Computed values

| Crystal | Functional | Minimum Mo–Ta interatomic distance [angstrom] |
|---|---|---|
| Mo in place of one Ta atom 3.3 Å below the Si-terminated TaSi2(10-12) surface | rev-vdW-DF2 | 3.22 |